We ran scalar-relativistic Hartree-Fock on the O + Lu system (two neutral atoms in free space) (lowest-energy state found, zero impact parameter, as a function of c.m. collision energy) (remark: not checked against measurements) and found that its classical turning point at 1000 eV is 0.4713 angstrom and its classical turning point at 3000 eV is 0.3206 angstrom. We ran ωB97M-V//ωB97X-D3(BJ) on gaseous HfCp(OMe)⁻ (anion of: (cyclopentadienyl)(methoxo)hafnium) and found that its GS spin multiplicity is 2. When a surface Zn atom (bonded to 4 O; 1.0 Å below the adsorbate-free surface's top heavy atom; one of 2 alike) beside intact adsorbed SiF4 on amorphous InGaZnO4 bearing 6.9 OH groups per square nanometer (adsorbed at an areal density of 0.86/nm²) is calculated with PBEsol ΔSCF on r²SCAN+rVV10 geometries (remark: its lab check passed, but had no case like this; one small patch, and a learned potential made the glass; the surface is metastable, as it has a lower form; its calibration, in a metal, may not carry over; a bond of the surface opens), the Zn 2p3/2 XPS binding energy referred to the vacuum level of the surface before adsorption and calibrated to a single measured peak is 1026.23 eV. When the etch step (*O)3Zr(OH) + HF(g) → (*O)3ZrF + H2O(g) (HF replacing OH; Zr in place of the reacting Si atom) on low-cristobalite SiO2(101) carrying 4.9 single silanol (≡Si–OH) sites per nm² (1.63 nm² surface cell) is calculated with HSE06-D3(BJ)//r²SCAN+rVV10 (remark: r2SCAN+rVV10 missed its lab check on barriers; a barrierless path may exist; a higher saddle may lie on the way; the saddle covers only a later part of the step), the activation barrier with respect to the path's initial configuration is 0.33 eV, the transition-state energy relative to the separated reactants is -1.15 eV and the overall reaction barrier, taken as the greatest climb from any state to a later one on the energy profile including desorption is 0.97 eV. We ran r²SCAN+rVV10 on the reaction Al* + F* + Sn(acac)2(g) → Al(acac)* + SnF(acac)(g) at a top Al atom (originally bonded to 3 F and 3 O) on fluorinated α-Al2O3(0001) with 10.2×10¹⁴ F/cm² (1.37 nm² supercell with the surface rebuilt) (remark: not checked against measurements; the starting site has a lower form; the surface has many rebuilt forms, and lower ones may exist) and found that its ΔE_uptake of the ligand is -1.88 eV. We ran r2SCAN on silicon at the Σ11 (332)[1-10] symmetric tilt boundary of body-centered cubic Mo (solute in its most stable interstitial site, area per solute 0.93 nm²) (remark: this method missed its lab check) and found that its segregation energy from substitutional solution in bulk molybdenum (negative when the solute is bound) is -0.01 eV. When the gas-phase reaction NiCl2(CO) → NiCl2 + CO is calculated with a collision-limit estimate on r²SCAN-D4//PBE0-D3(BJ) (remark: not checked against measurements; a ground state's spin is unsure), the log10(k∞,max/s⁻¹) at 200 °C is 7.8, the log10(k∞,max/s⁻¹) at 300 °C is 9.2 and the log10(k∞,max/s⁻¹) at 400 °C is 10.2. When an O vacancy–NH complex near the amorphous SiO2/amorphous InGaZnO4 interface (model 2) (3.2 Å deep in a-InGaZnO4, measured from interface 1) is calculated with TASK (remark: one site in one model; one charge is only metastable; the glass itself may hold the carrier; the passivant doesn't stay bonded at the defect; includes a wider rearrangement of the stack; the same calculation in HSE06 missed its lab check), the (+2/+1) charge transition level above the a-InGaZnO4 VBM is -0.15 eV, the (+2/0) charge transition level above the a-InGaZnO4 VBM is -0.11 eV and the (+1/0) charge transition level above the a-InGaZnO4 VBM is -0.08 eV. We ran PBE0-D3(BJ)//ωB97X-D3(BJ) on gas-phase negative ion formation via e⁻ + PdOBr → PdO⁻ + Br (remark: not checked against measurements) and found that its minimum energy thermochemically required for the reaction at 0 K is 1.09 eV. When wurtzite-type Al0.75Sc0.25N with magnesium substituted on 8.33% and titanium on 8.33% of the cation sites (zero stress, one Al28Sc12Ti4Mg4N48 special quasirandom structure (SQS)) is calculated with LDA (remark: the same calculation in r2SCAN+rVV10 missed its lab check), the thickness-mode electromechanical coupling coefficient kt² is 28.3 %. When C on Si's site next to a vacancy of Si in diamond cubic Si [Fd-3m] (charge -2, C1 but nearly Cs symmetry, local vibrational mode: the highest of 2) is calculated with r2SCAN (remark: the ground state's spin is unsure), the proportion of the vibrational mode's kinetic energy localised on the carbon of the defect is 0.81, the higher of the kinetic energy distribution (KED) fractions for the 2 silicon atoms 1.86 Å from the defect's carbon is 0.10, the fraction of the mode's kinetic energy on a Si atom 1.86 Å from the defect's C atom (smaller fraction of 2 such atoms) is 0.09 and the angle of the mode eigenvector to a ⟨110⟩ axis at the defect's carbon atom is 2 °. When the band of the scissor of NH2 bonded to Si (mixed with the antisymmetric deformation of CH3 bonded to N; one mode per cell) at the reacting site after the step N-H* + SiMe2(NMe2)2 → N-SiMe2(NMe2)* + HNMe2 on (0001) face of beta-Si3N4 carrying 6.0 NH2 sites and 6.0 NH sites per nm² (cell area 1.5 nm²) is calculated with PBEsol (remark: not checked against measurements; the product may have lower forms), the IR intensity per cell with the field normal to the surface is 0.1 km/mol. We ran optB88-vdW//r²SCAN+rVV10 on the reaction Ru(tmm)(CO)3 → C7H5O3Ru* + H* (by C-H scission; Ru(tmm)(CO)3 = tricarbonyl(trimethylenemethane)ruthenium) at a full inhibitor layer of acetic acid (bound by AcOH → C2H3O2* + ½ H2; 7.6 per nm²) on clean Ru(0001) (1.57 nm² supercell) (remark: not checked against measurements; from a constrained structure, not a true saddle; the inhibitors move aside, over an unknown barrier) and found that its transition-state energy relative to the separated reactants is 5.22 eV, its ETS − EIS, with the adsorbed state as initial state (IS) is 5.70 eV and its shift of the transition-state energy by the inhibitor, inhibited less uninhibited surface, each at its best site is 7.94 eV. We ran r²SCAN-D4/SMD//B3LYP-D4 with no outer waters on the aqueous conversion of [Ru(NO3)(OH)(H2O)4] (octahedral, singlet, ligand bound by 1 O) to [Ru(NO3)(OH)(H2O)3] (octahedral, singlet, ligand bound by 2 O) (balanced by liquid water; ligand, in any protonation state: nitrate) (remark: not checked against measurements) and found that its Gibbs energy change under standard-state conditions at 25 °C is -1.1 kJ mol⁻¹. We ran transition-state theory on ωB97M-V//r²SCAN+rVV10 on the reaction O-[C3H9Si]* + Hf(NMe2)4 → O-Hf(NMe2)3* + [C3H9Si]NMe2 (Hf(NMe2)4 = tetrakis(dimethylamido)hafnium) at a full inhibitor layer of hexamethyldisilazane (bound by SiMe3(NHSiMe3) + H* → SiC3H9* + SiC3H11N; 2.5 per nm²) on amorphous HfO2 with 6.7 OH per nm² (1.19 nm² cell, gas at 10 Pa) (remark: not checked against measurements; an unconfirmed saddle; one patch of a glass that a learned potential made; other bonds change too; with estimated vibrations) and found that its log10 of the net turnover frequency in s⁻¹ at 150 °C, neglecting competing reactions is -17.5, its log10 of the net turnover frequency in s⁻¹ at 250 °C, neglecting competing reactions is -15.7 and its log10 of the net turnover frequency in s⁻¹ at 350 °C, neglecting competing reactions is -14.4. We ran HSE06 on the point defect Rh_Si in 3C-SiC [F-43m] (lowest-energy configuration for each charge state) (remark: not checked against measurements) and found that its relaxation volume in charge state +1 with the Fermi level at the valence band maximum is 4.1 Å³, its defect relaxation volume in charge state +1 at EF = E_CBM is 3.7 Å³, its dE_f/dε_∥ ((001) biaxial strain, tension positive, charge state +1, EF = E_VBM) is -78 meV/% and its strain derivative of the defect formation energy under uniaxial tension along [110], charge state +1, Fermi level at the VBM is -41 meV/%.